r²SCAN with spin–orbit coupling run on Cr₂NRu in R3m finished: m_orb(Ru) for M ∥ b = 0.007 μB
r²SCAN with spin–orbit coupling run on MnPd₃ in Fm3̄m finished: MAE/V = 0.48 MJ/m³, MCA energy = 0.18 meV per magnetic atom
r²SCAN with spin–orbit coupling run on Rh₂SnV in I4/mmm finished: MAE/V = -0.11 MJ/m³, MCA energy = -0.042 meV per magnetic atom
r²SCAN+rVV10 and r²SCAN run on Ag2Ga2Te3Se in C2 finished: hole polaron effective mass = 0.28 m_e